Calculated properties

rev-vdW-DF2 gives the band of the O-H stretch of hydrogen-bonded OH bonded to Si (mixed with the O-H stretch of hydrogen-bonded OH bonded to Ge; the lower in wavenumber of 2 such; one mode per cell) at the reacting site before the step Ge-O-H* + Hf(NMe2)4 → Ge-O-Hf(NMe2)3* + HNMe2 (earlier: GeCl4 binds at O-H and loses Cl as HCl, then H2O replaces the grafted group's Cl with OH, releasing HCl (three times)) on hydroxylated (101) face of α-cristobalite SiO₂ with 4.9 OH nm⁻² present as single silanols (1.6 nm² cell) a d_avg of the bonds involved in the stretching mode of 0.993 Å. GGA-PBEsol gives the band of the antisymmetric Mo-O stretch of O bonded to Mo (mixed with the bend of OH bonded to Si; one mode per cell) at the reacting site after the step O-H* + MoO2Cl2 → O-MoO2Cl* + HCl on OH-terminated Si(111) (one OH per surface Si atom) (1.2 nm² cell) (remark: an idealized termination; the product may have lower forms) a d_avg of the bonds involved in the stretching mode of 1.715 Å.